Calculated properties

When Nb4AlB [P4/mcc] is calculated with r2SCAN+rVV10, the formation energy is -0.4 eV per atom.
We ran GGA-PBEsol on a vanadium-for-Ti substitution (site 3 of 3) in PbTi3O7 [P2_1/m] (1 out of 12) and found that its calculated gap between filled and empty levels is 0.611 eV.
When a (0001)-oriented Ni3Sn-type UPt3 surface (film thickness 9.9 Å) is calculated with optB86b-vdW+SOC, the density of states within about 0.2 eV of the Fermi level is 1.707 states/eV per atom, the largest spin moment on one atom is 1.225 μB and the largest orbital moment on one atom, in size is 1.640 μB.
We ran GAM on Au5Zn2Al2 [C2/m] and found that its calculated band gap is 0.0 eV.
We ran LDA on a Hf-for-Zr substitution (12-fold site) in Zr3Ni4Si4 [Immm] (1 out of 9) and found that its density of states within about 0.4 eV of the Fermi level is 0.414 states/eV per atom.
When a freestanding sheet of Sb6S4Te5 [Cm] (thickness of 2 layers) is calculated with r2SCAN+rVV10+SOC (remark: doubtful), the ionization energy is 4.9 eV.
We ran BEEF-vdW on a Co-for-Nb substitution in NbS [P3m1] (1 out of 18) and found that its density of states within about 0.4 eV of the Fermi level is 0.561 states/eV per atom.
We ran MACE-MPA-0 (machine-learned potential) on Zn2Hg2SSe3 [Cm] and found that its volume is 26 Å³ per atom.
When a (100)-oriented Fe4Pt4Ni surface [I4/mmm] (film thickness 16.1 Å) is calculated with r²SCAN, the magnetic moment is 1.7 μB per atom.
We ran r²SCAN on the (11-20) surface of Hg2Zn3Se3Te2 [R3m] (8.5 Å film) and found that its mean distance to the nearest neighbour is 2.523 Å, its distance between the film's outermost nuclei is 7.749 Å and its shortest distance between two atoms is 2.409 Å.
When a (010)-oriented Ba2TiS3Se surface [Immm] (film thickness 7.3 Å) is calculated with HISS, the ionization energy is 5.0 eV.
We ran r²SCAN on As substituting for Sb in Cs2TlSb [Imm2] (1 in 9) and found that its lattice constant a is 4.624 Å, its lattice constant b is 6.349 Å, its lattice constant c is 12.38 Å, its mean distance from the doped site to its 2 nearest neighbours is 2.800 Å and its change in volume per atom is -0.975 %.